Computed values

Compound  System  Functional  Remark  Result
TiCl3 adsorbed on Si-terminated C49-TiSi2(021) (axes a < c < b)  -  optB88-vdW//rev-vdW-DF2  the same calculation in rev-vdW-DF2 missed its lab check on binding energies; the surface itself rearranges  Gibbs adsorption energy within the harmonic approximation at 200 °C and 10 Pa -1.04 eV; Gibbs adsorption energy within the harmonic approximation at 300 °C and 10 Pa -0.76 eV; Gibbs adsorption energy within the harmonic approximation at 400 °C and 10 Pa -0.47 eV
bare Ru(0001) slab  (cyclopentadienyl)tris(dimethylamido)hafnium adsorbed on a full inhibitor layer of HCOOH (bound by HCOOH → CHO2* + ½ H2; 7.6 per nm²), less one molecule per cell,, 1.57 nm² supercell  transition-state theory on rev-vdW-DF2//r²SCAN+rVV10  not checked against measurements; with estimated vibrations  k$_B$ T² d ln k$_{des}$/dT for molecular desorption at 250 °C 0.77 eV; log10(k$_{des}$/s⁻¹) for molecular desorption at 150 °C 9.9; log10(k$_{des}$/s⁻¹) for molecular desorption at 250 °C 11.7; log10(k$_{des}$/s⁻¹) for molecular desorption at 350 °C 12.9
low-density amorphous InGaZnO$_4$ (5.24 g/cm³)  O atom (neighbours Ga at 1.85 Å (which has 4 O), Zn at 1.91 Å (3 O), Zn at 2.06 Å (4 O), Zn at 2.08 Å (3 O); 3.04 Å from the defect) at an O vacancy (charge 0; the missing O was bonded to 1 Ga and 3 Zn; nearest metals Ga at 1.6 Å, Zn at 1.7 Å, Zn at 2.5 Å, Zn at 2.6 Å and Zn at 3.7 Å)  HSE06 ΔSCF on r²SCAN geometries  not checked against measurements; a learned potential made the glass  E$_B$(O 1s) − ⟨E$_B$(O 1s, defect-free film)⟩ 0.60 eV
ZrO$_2$:(Sc,V) in the polar Pca2₁ phase, on 3.12% and 3.12% of cation sites respectively  fully relaxed Zr$_{30}$ScVO$_{64}$ supercell, one special quasi-random structure  r²SCAN  not checked against measurements  unit-cell parameter a 5.301 Å; b 5.062 Å; unit-cell edge c 5.092 Å
titanium at the coincidence-site-lattice interface between aluminum (111) and titanium-terminated TiN(111)  on the highest-compression Al site, 1 solute per 0.90 nm², 13:12 surface-cell ratio, 16.1° in-plane rotation, TiN under -1.7% and -1.7% strain  r²SCAN  not checked against measurements; an idealized interface, with no sites tried inside the TiN; may depend on the cell's size  segregation energy ΔE$_{seg}$ from a bulk Al substitutional site (negative if bound) 0.07 eV
gaseous Ti(C2H5)I3  -  ωB97X-D3(BJ)  -  magnitude of the dipole moment 2.02 D
hydroxylated monoclinic HfO2(-111), with 2.3 terminal OH and 2.3 bridging OH per nm²  O atom (in C8H11O2Si; bonded to C and Si, and to Hf of the surface; one of 2 alike) of the adsorbed product of the step O-H* + SiPh(OMe)3 → O-SiPh(OMe)2* + MeOH, coverage 0.76 per nm²  HSE06 ΔSCF on r²SCAN+rVV10 geometries  its lab check passed, but had no case like this; the product may have lower forms  O 1s binding energy (referenced to the vacuum level of the adsorbate-free surface, calibrated to one measured line) 537.09 eV; ΔBE(O 1s) vs. the substrate peak 1.89 eV
clean α-Al$_2$O$_3$(0001)  surface O atom (bonded to 3 Al, and to P of the adsorbate; level with the adsorbate-free surface's top heavy atom; one of 3 alike) beside reacted PCl3 (split into P (on O) and 3 × Cl (on Al)), adsorbed at an areal density of 0.73/nm²  PBEsol ΔSCF on r²SCAN+rVV10 geometries  its lab check passed, but had no case like this; other products may be lower  O 1s binding energy (referenced to the vacuum level of the adsorbate-free surface, calibrated to one measured line) 537.35 eV; ΔBE(O 1s) vs. the substrate peak 1.89 eV
clean GaN(11$\bar{2}$0) surface  reaction GaCl(g) → GaCl* (adsorption of a growth species), 1.14 nm² surface cell  RPBE//r²SCAN+rVV10  not checked against measurements  adsorption energy E$_{ads}$ (negative if bound) -0.91 eV
tetragonal (P42/nmc) Hf0.5Zr0.5O2 with Sc on 6.25% of the cation sites and W on 3.12% of the cation sites  stress-free, one quasi-random Zr15Hf14Sc2WO64 cell  r²SCAN+rVV10  -  mean Born effective charge on Sc atoms 4.04 e; mean Born effective charge on Hf atoms 5.34 e; mean Born effective charge on Zr atoms 5.41 e; mean Born effective charge on W atoms 6.26 e; mean Born effective charge on O atoms -2.66 e
rhombohedral (R3m) InGaZnO$_4$ in which 6.25% of the In is replaced by Ta ([Ta] = 7.7×10²⁰ cm⁻³)  periodically doped crystal, Ga and Zn segregated by layer, neutral dopants, cell held at the pristine r2SCAN size and shape, no spin-orbit interaction  LAK on r²SCAN geometries  the same calculation in HSE06 missed its lab check  conduction-electron optical mass m$_{opt}$ 0.532 m_e; unscreened plasma frequency 1.99 eV
an isolated pair of neutral Pt and Bi atoms  lowest electronic state found, relative to the separate atoms  scalar-relativistic LDA  not checked against measurements; lacks spin-orbit coupling, which matters here  potential energy of interaction with the atoms 2 Å apart -1.414 eV; potential energy of interaction with the atoms 2.2 Å apart -3.993 eV; potential energy of interaction with the atoms 2.4 Å apart -4.511 eV
GaAs (F-43m) at a substitutional Se doping level of 6.9×10²⁰ cm⁻³ (As-site dopant fraction x = 3.12%)  neutral dopants in a periodic supercell, undoped r2SCAN lattice parameters, without SOC  HSE06 on r²SCAN geometries  not checked against measurements  energy separation of the L valley from the lowest conduction band minimum in the undoped crystal 0.411 eV; change with doping in the height of the L valley above the conduction band edge 0.046 eV
AlN(10$\bar{1}$0) with one NH$_2$ adsorbed at each top-layer Al site and one H at each top-layer N site  Al atom (in CH3AlCl; bonded to C and Cl, and to 2 N of the surface) of the adsorbed product of the step N-H* + AlMe2Cl → N-AlMeCl* + CH4, adsorbed at an areal density of 1.08/nm²  r²SCAN+rVV10  the product may have lower forms  d(Al–C) 1.97 Å; d(Al–Cl) 2.20 Å; length of the shortest bond from aluminum to surface nitrogen 1.91 Å; Al-N bond length to surface (max) 1.93 Å; height h above the top non-H atom of the adsorbate-free slab 0.1 Å
the third transition state in the aqueous cleavage of the Si-N bond of SiF3-N(SiH3)2 (a cluster model of silicon nitride) by HF with H3O⁺  3 further explicit waters, etchant at 1 mol/L, its parts already together, associative path; at this point: Si-N breaks  ωB97M-V/SMD//B3LYP-D4  -  Si-N Wiberg bond order (bond to the leaving group) 0.12; IAO net charge q(Si) of the central atom 2.14 e; IAO charge q(N) of the leaving atom -1.17 e
adsorbed CH$_4$ on Al/Ni-terminated NiAl(110)  -  optB88-vdW//rev-vdW-DF2  the same calculation in rev-vdW-DF2 missed its lab check  E$_{ad}$ (negative = bound) -0.15 eV